optB88-vdW//rev-vdW-DF2 gives the reaction cyclo[CCCH2CH2CHCHCHCH2]* + O* → cyclo[CCCH2CH2CCHCHCH2]* + OH* on Rh(211) (remark: not checked against measurements) an energy of reaction with all species adsorbed separately of 0.29 eV.

r2SCAN+rVV10//rev-vdW-DF2 predicts that the surface step Al(CH3)2Cl* + TaBr5* → Al(CH3)2BrCl* + TaBr4* on the aluminum-terminated (110) face of Al3Ta (remark: this method puts whole depositions too far uphill) has an energy of reaction with all species adsorbed separately of -0.62 eV.

r2SCAN+rVV10 predicts that the etch step HBr(g) → Br (on 2 Zr) + H (on 1 O) (HBr splitting its H-Br bond, starting over Zr and O) on bare (001) surface of monoclinic ZrO2 (1.07 nm² supercell) (remark: not checked against measurements; the surface is metastable, as it has a lower form) has a reaction energy from separated reactants to product of -2.32 eV.

optB88-vdW//rev-vdW-DF2 predicts that the reaction Mo(PhEt)* → Mo* + PhEt* on Mo(111) (PhEt: ethylbenzene) (remark: this method puts whole depositions too far uphill) has an energy of reaction with all species adsorbed separately of 0.58 eV.